{"formula": "Si: the Si(001) surface with 1 Cl, 1 P, 1 Si and 2 H added, structure 748ef0", "xc": "r2SCAN", "energy from the start [eV]": -4.54}